Computed values

r2SCAN+D3(BJ)-ATM gives the point defect Ba_K in cubic Cs2KRhF6 (Fm-3m, #225) (on 1 of 4 sublattice sites) a total magnetization of the cell of 1 Bohr magnetons and a maximum local spin moment of 0.265 Bohr magnetons. GW (G0W0@r2SCAN) gives P substituting for O (site 2 of 2) in MgSeO3 (Pnma) (1 in 24) a theoretical HOMO-LUMO energy gap ΔEHL of 2.372 eV.